{"formula": "zinc molybdate (ZnMoO₄)", "sg": "I4₁/a", "xc": "r²SCAN+rVV10", "remark": "doubtful: two programs disagree under rVV10", "c-axis lattice parameter [Å]": 11.42}
{"formula": "InGeS₃", "sg": "C2/m", "case": "(001) in-plane biaxial strain of -2%", "xc": "r²SCAN+D3(BJ)", "remark": "doubtful: two programs disagree under rVV10", "c-axis lattice parameter [Å]": 10.38, "d_min(S–first shell) [Å]": 2.211, "out-of-plane strain ε⊥ for the (001) orientation [%]": 2.683}
{"formula": "magnesium beryllium zinc telluride (MgBeZn₂Te₄)", "sg": "R3m", "case": "(101̄0) in-plane biaxial strain of -1.6%", "xc": "HSE06", "c-axis lattice parameter [Å]": 41.94, "mass per unit volume [g/cm^3]": 5.021, "mean nearest-neighbor separation [Å]": 2.573, "d_min(Te–first shell) [Å]": 2.410, "first-shell Te bond distance (max.) [Å]": 2.770, "out-of-plane strain ε⊥ for the (101̄0) orientation [%]": 1.274}
{"formula": "chalcopyrite CuGaSe2", "sg": "I-42d", "case": "+0.8% uniaxial strain along [100]", "xc": "HSE06", "c-axis lattice parameter [Å]": 11.08, "mass per unit volume [g/cm^3]": 5.442, "mean nearest-neighbor separation [Å]": 2.432, "d_min(Se–first shell) [Å]": 2.429, "first-shell Se bond distance (max.) [Å]": 2.440, "mean strain normal to the load axis [%]": -0.280, "experiment": "unstrained CuGaSe2 (chalcopyrite, I-42d): a = 5.614, c = 11.03 Å (298 K), density = 5.56 g/cm³"}